{"compound": "pristine monoclinic ZrO2(-111)", "system": "surface Zr atom (bonded to 6 O, and to N of the adsorbate; 0.9 Å below the adsorbate-free surface's top heavy atom; one of 2 alike) beside intact adsorbed HfCp(NMe2)3, adsorbed at a surface density of 0.75 × 10¹⁴ per cm²", "method": "r2SCAN ΔSCF on r2SCAN+rVV10 geometries", "remark": "its lab check passed, but had no case like this; less sure for a transition metal in a compound", "ΔBE(Zr 3d5/2) vs. the substrate peak [eV]": -0.30, "initial-state part of BE(Zr 3d5/2) − BE(substrate Zr 3d5/2) [eV]": -0.26, "Zr 3d5/2 XPS shift due to final-state effects, measured from the substrate's own peak [eV]": -0.04}